At the r²SCAN ΔSCF on HSE06 geometries level, an O atom (bonded to 1 H at 0.97 Å, 1 Si at 1.71 Å and 1 Ga at 2.00 Å; 1.7 Å from the defect's centre; 0.9 Å into the amorphous SiO2 from the interface) at a Ga dangling bond (backed by three N) with added H (charge +2; 0.3 Å into the amorphous SiO2 from the interface) in a stack of (1-100) GaN capped with SiO2 (remark: atoms' shifts narrowly missed their lab check; one small model of the interface; the passivant doesn't stay bonded at the defect; a bond of the stack has broken; the defect has rebonded away from its first site) shows a ΔEB(O 1s) referenced to the average line position inside the a-SiO2 layer without the defect of 3.07 eV.
According to HSE06 ΔSCF, an O atom (bonded to 2 Si at 1.66 to 1.67 Å with an angle of 142°; 1.7 Å from the defect's centre; 0.1 Å into the amorphous HfO2 from the interface) at a Si dangling bond (backed by two Si and one O) (charge 0; spin moment 1 μB; 0.5 Å into the Si from the interface) in a stack of Si(001)–HfO2 interface (remark: atoms' shifts narrowly missed their lab check; one small model of the interface; the mean of any spin-split line) has a ΔEB(O 1s) referenced to the average line position inside the a-HfO2 layer without the defect of 0.92 eV.